Computed values

| crystal | space group | case | method | result |
|---|---|---|---|---|
| NbO₅V | Pmn2₁ | -3% uniaxial strain along [010] | GGA-PBE | energy relative to the unstrained cell 4.091 meV/atom; uniaxial stress, positive in tension -3.275 GPa |
| CHfWZr | P6̄m2 | on the lattice of HfTiWC | GGA-PBEsol | density of states within about 0.2 eV of the Fermi level 0.819 states/eV per atom |
| CHfN₂Nb₂ | P3m1 | +1.5% biaxial strain in the (0001) plane | SevenNet-0 (machine-learned potential) | energy relative to the unstrained cell 5.145 meV/atom; mean in-plane stress, positive in tension 4.823 GPa |
| F₄GaTl | I4̄m2 | - | GW (G0W0@PBE) | calculated smallest direct gap 7.868 eV |